DFT results

monoclinic ordered Mg0.75Zn0.25S (C2/m, monoclinic), (010) biaxial strain, ε = -1.2% by GGA-PBEsol (remark: doubtful) -> hole effective mass (harmonic mean over directions) 0.678 mₑ
ordered WTe0.5Se1.5, nanosheet by optB88-vdW -> hole effective mass (harmonic mean over directions) 0.473 mₑ
cubic ordered Hf0.25Zr0.75S2 (P-43m, cubic) by GGA-PBEsol (remark: doubtful) -> hole effective mass (harmonic mean over directions) 0.676 mₑ
cubic HfPbO3 (Pm-3m, cubic), in the unit cell of PbTiO3 by r²SCAN -> hole effective mass (harmonic mean over directions) 0.418 mₑ, G_Hill 131.2 GPa, aggregate Young's modulus Y (VRH) 345.9 GPa, c11 621.1 GPa, c12 165.4 GPa
MgCd3S4 (R3m), +1.6% uniaxial strain along [0001] by GGA-PBE (remark: doubtful: the differences between the cells may be largely numerical noise or rounding) -> hole effective mass (harmonic mean over directions) 0.424 mₑ
tetragonal WPbO4 (I41/amd, tetragonal) by DFT-LDA -> hole effective mass (harmonic mean over directions) 0.803 mₑ
monoclinic Sc2YLaO6 (Cm, monoclinic), uniaxial strain ε = +2.25% along [100] by r²SCAN (remark: doubtful) -> hole effective mass (harmonic mean over directions) 1.832 mₑ
GaIn5Te2Se4, nanosheet by GGA-PBEsol -> hole effective mass (harmonic mean over directions) 0.231 mₑ
trigonal ordered Ga0.75Al0.25Te0.125Se0.875 (P3m1, trigonal), (10-10) biaxial strain, ε = -0.5% by PBE+D3(BJ) -> hole effective mass (harmonic mean over directions) 0.274 mₑ, strain-induced change in total energy 0.359 meV/atom, average in-plane stress (tensile positive) -0.350 GPa
tetragonal KCsHCl (P4mm, tetragonal) by optB88-vdW -> hole effective mass (harmonic mean over directions) 1.303 mₑ, c11 22.43 GPa, c12 12.89 GPa, c13 6.56 GPa, c33 29.58 GPa
monoclinic In2SiGeO7 (Cm, monoclinic) by mBJ (remark: doubtful) -> hole effective mass (harmonic mean over directions) 2.734 mₑ
trigonal SnTiS4 (P-3m1, trigonal), in the unit cell of HfSnS4 by r2SCAN+rVV10 -> hole effective mass (harmonic mean over directions) 0.893 mₑ
rhombohedral ordered Mg0.4Cd0.2Zn0.4O (R3m, rhombohedral) by r²SCAN -> hole effective mass (harmonic mean over directions) 0.906 mₑ
tetragonal ordered Ba0.5Sr0.5HfO3 (P4/mmm, tetragonal), uniaxial strain ε = -1% along [110] by GGA-PBE (remark: doubtful) -> hole effective mass (harmonic mean over directions) 1.296 mₑ
triclinic Sc3LuLa4O12 (P-1, triclinic), uniaxial strain ε = -1% along [001] by r²SCAN -> hole effective mass (harmonic mean over directions) 1.143 mₑ, strain-induced change in total energy 0.939 meV/atom, tension-positive uniaxial stress -2.003 GPa
tetragonal TaSbO5 (I4mm, tetragonal) by GGA-PBE (remark: doubtful) -> hole effective mass (harmonic mean over directions) 1.485 mₑ
cubic ordered Y2Mg0.5Zn0.5Se4 (F-43m, cubic) by vdW-DF -> hole effective mass (harmonic mean over directions) 0.447 mₑ
monoclinic Ti3Bi4O12 (C2/m, monoclinic), +1.6% biaxial (001) strain at constant perpendicular cell length by DFT-LDA -> hole effective mass (harmonic mean over directions) 1.721 mₑ
monoclinic ordered Si0.5Ge0.5 (Cm, monoclinic) by rVV10 -> hole effective mass (harmonic mean over directions) 0.140 mₑ
Ba3WO6 (Fm-3m) by GGA-PBEsol (remark: doubtful) -> hole effective mass (harmonic mean over directions) 1.054 mₑ
monoclinic K5RbCl6 (C2/m, monoclinic) by PBE+D3 -> hole effective mass (harmonic mean over directions) 1.791 mₑ
GeSi3 (P3m1), +2.4% biaxial strain in the (0001) plane by GGA-PBEsol (remark: doubtful: the gap is so narrow that the bands may be inverted) -> hole effective mass (harmonic mean over directions) 0.175 mₑ
orthorhombic SnTi2Ba3O9 (Cmmm, orthorhombic), under +2.25% shear between [010] and [100] by r²SCAN (remark: doubtful) -> hole effective mass (harmonic mean over directions) 1.255 mₑ
orthorhombic ordered Sn0.25Ge0.75O2 (Immm, orthorhombic), uniaxial strain ε = -2.4% along [010] by PBE+D3 -> hole effective mass (harmonic mean over directions) 1.327 mₑ
tetragonal ordered Sr0.5Ca0.5HfO3 (I-42m, tetragonal), in the unit cell of SrCaTi2O6 by r²SCAN (remark: doubtful) -> hole effective mass (harmonic mean over directions) 0.867 mₑ
SiO2 (P6222), +1.5% uniaxial strain along [1-100], other dimensions held by PBE+D3(BJ) (remark: doubtful) -> hole effective mass (harmonic mean over directions) 3.008 mₑ
T2-Al2MgC2, (0001) biaxial strain, ε = +2.4% by GGA-PBE -> hole effective mass (harmonic mean over directions) 0.632 mₑ, strain-induced change in total energy 15.57 meV/atom, average in-plane stress (tensile positive) 8.394 GPa
orthorhombic GaB3N2P2 (Pmm2, orthorhombic) by optB86b-vdW -> hole effective mass (harmonic mean over directions) 0.424 mₑ
InGaAlP3 (Cm), +1.5% biaxial strain in the (100) plane by GGA-PBE -> hole effective mass (harmonic mean over directions) 0.220 mₑ, strain-induced change in total energy 4.622 meV/atom, average in-plane stress (tensile positive) 2.206 GPa
monoclinic ordered Cd0.5Zn0.5Ga2O4 (C2/m, monoclinic), (001) biaxial strain, ε = -0.5% by PBE+D3(BJ) (remark: doubtful) -> hole effective mass (harmonic mean over directions) 1.632 mₑ
AlAs, under +3% shear between [001] and [110] by DFT-LDA -> hole effective mass (harmonic mean over directions) 0.241 mₑ, strain-induced change in total energy 3.380 meV/atom, σ_shear 1.607 GPa
monoclinic In4GeO8 (C2/m, monoclinic) by GGA-PBEsol (remark: doubtful) -> hole effective mass (harmonic mean over directions) 4.941 mₑ